Simulation summary

* LuGaO3 [C2/m], neutral Lu vacancy, 30-atom cell, from the pure elements: DFT (PBEsol) (remark: doubtful) energy of formation 13.8 eV
* (100) monoclinic ZrNa4CO6 surface [C2, monoclinic], 9.3 Å thick film: DFT (PBE) ionization energy 4.3 eV
* tetragonal ordered In0.25Ga0.5Al0.25P [P-4m2, tetragonal], neutral antisite Ga on the In sublattice (GaIn), 32-atom simulation cell, with respect to the elemental phases: r2SCAN meta-GGA (remark: doubtful: it includes the strain energy of another functional's geometry) energy of formation -0.4 eV
* (001) anosovite-type Ta3N5 surface, 15.4 Å thick film: DFT (PBEsol) EA 3.6 eV
* brucite H2MgO2 [P-3m1], sheet, 4 layers: TPSS ionization energy 4.4 eV
* tetragonal PbSnTe2 [P4/nmm, tetragonal], neutral antisite Pb on the Te sublattice (PbTe) (next to 5 Pb and 1 Sn), 32-atom simulation cell: DFT (PBEsol) (remark: doubtful) net spin magnetisation per cell 0.305 μB, maximum local spin moment 0.037 μB
* Al2B12CN13 [P1], far pair: MACE-MPA-0 (machine-learned potential) (remark: doubtful: it includes the strain energy of another functional's geometry) pair binding energy (negative = bound) -0.340 eV
* zincblende InSb, neutral antisite In on the Sb sublattice (InSb), Sb-rich limit, 32-atom supercell: DFT (PBE) (remark: doubtful) energy of formation 1.3 eV